Crystal  Space group  System  Theory  Result
ordered In₀.₅Ga₀.₂₅Al₀.₂₅As  Pmm2, orthorhombic  Sn substitutional on Ga, 1/4 substitution  LDA  unit cell dimension a 4.151 Å; b-axis length 8.283 Å; unit-cell parameter c 5.862 Å; average distance from the impurity site to the 4 nearest atoms 2.649 Å; relative variation of the volume per atom 2.226 %
ordered Hf₀.₂₅Zr₀.₂₅Ti₀.₅O₂  P2, monoclinic  neutral vacancy on the O sublattice (site 1 of 4), calculated in a cell of 24 atoms  r²SCAN  average outward relaxation of the first-neighbor shell around the defect 0.053 Å; largest displacement of a host atom 0.123 Å
PtAu  R-3m, rhombohedral  (10-10) surface plane, thickness t = 5.8 Å  PBEsol  electron work function 5.56 eV
SnGeO4  P21/c  (001) surface, 7.4 Å film  HSE06  calculated bandgap energy 2.23 eV